{"compound": "RhPd3Ge4", "space_group": "Pm, #6", "system": "neutral missing Pd atom (site 3 of 3), relative to the pure elements, supercell of 32 atoms", "method": "r2SCAN", "E_form [eV]": 1.82}
{"compound": "NbMo3As6", "space_group": "Cm, #8", "system": "neutral Nb antisite on the As site (site 6 of 6), relative to the pure elements, supercell of 30 atoms", "method": "TM", "remark": "doubtful: it includes the strain energy of another functional's geometry", "E_form [eV]": 2.19}
{"compound": "ordered In0.25Ga0.75As0.5Sb0.5", "space_group": "Cmm2, #35", "system": "neutral As antisite on the Sb site, relative to the pure elements, supercell of 32 atoms", "method": "PBEsol", "E_form [eV]": -0.38}
{"compound": "HfWTi2O8", "space_group": "Cmmm, #65", "system": "neutral missing Ti atom, relative to the pure elements, supercell of 24 atoms", "method": "r2SCAN", "E_form [eV]": 4.53}